Simulation summary

Task: estimate the r2SCAN+rVV10 result for Hg2CdSeS2 [Cmc2_1, orthorhombic].
Answer: crystal density 6.86 g/cm³, energy above the convex hull of competing phases 43 meV atom⁻¹ and cohesive energy per atom 2.33 eV atom⁻¹

Task: estimate the r2SCAN+rVV10 result for NbVO5 [Pnma, orthorhombic].
Answer: shear elastic modulus 41 GPa and elastic modulus (E) 109 GPa

Task: estimate the HSE06 result for Cu2ZnIn2S5 [Cm, monoclinic].
Answer: lattice thermal conductivity κa at room temperature (Boltzmann transport, HSE06 hybrid functional) 7.80 W m⁻¹ K⁻¹, bb component of the lattice thermal conductivity tensor at room temperature (BTE with HSE06 force constants) 8.27 W m⁻¹ K⁻¹, κL along c at room temperature (HSE06, phonon BTE) 7.49 W m⁻¹ K⁻¹, MFP below which phonons contribute 50% of κ_lat at room temperature (HSE06, BTE) 197.2 nm, mean phonon thermal conductivity κph at room temperature for isotopically pure material (Boltzmann transport, HSE06) 7.89 W m⁻¹ K⁻¹ and 4-phonon scattering normalised by total scattering for heat-transporting modes at room temperature (phonon Boltzmann equation, HSE06 hybrid DFT) 17.9 %

Task: estimate the r2SCAN result for CuHg2BSe4 [I-4].
Answer: phonon mean-free-path at a normalised accumulated thermal conductivity of 0.5 at room temperature (Peierls–Boltzmann equation, r²SCAN) 23.8 nm and fractional four-phonon contribution to the inverse lifetime of heat-carrying phonons at room temperature from Boltzmann transport theory at the r2SCAN level 26.8 %

Task: estimate the r2SCAN result for In4S3 [Pnnm, orthorhombic] (temperature: 600, carriers: holes, doping: 19).
Answer: thermoelectric power factor (PF) anisotropy ratio, best/worst axis, with hole doping optimized for the best axis (AMSET, T = 600 K) 3.7, figure of merit zT at 600 K and optimal hole doping, using an assumed value of κl 0.20, hole deformation potential 2.7 eV and AMSET input high-frequency relative permittivity 10.5

Task: estimate the r2SCAN+rVV10 result for La2In3Bi3 [Pmmm, orthorhombic].
Answer: bulk modulus K 55 GPa

Q: What does HSE06 give for AlAsO3 [Pnma]?
A: The mean atomic volume is 9.8 Å³/atom.

Task: estimate the r2SCAN+rVV10 result for CuAl2AsSe2(001) surface [I-4m2, tetragonal].
Answer: surface energy γ 0.46 J/m^2

Q: What does r2SCAN give for MgGa2Te4(100) surface [I-4, tetragonal]?
A: The surface energy γ is 0.42 J/m^2.

Task: estimate the r2SCAN+rVV10 result for the (100) surface of Al2TeS2 [I41md].
Answer: surface energy γ 0.72 J/m^2

Task: estimate the r2SCAN+U result for GaNbI8 [C2/m, monoclinic].
Answer: mean atomic volume 43.6 Å³/atom

Q: What does r2SCAN give for Heusler Pd2ZrAl [Fm-3m, cubic]?
A: The degree of current spin polarization (negative when minority-spin dominated) is 0.00 %, the smallest unscreened plasma frequency for any polarisation direction is 4.69 eV, the ħω_p (largest principal component) is 4.69 eV, the resistivity–mean free path product is 11.0 10⁻¹⁶ Ω m², the ρλ along the best axis is 11.0 10⁻¹⁶ Ω m² and the resistivity × electron MFP, worst axis is 11.0 10⁻¹⁶ Ω m².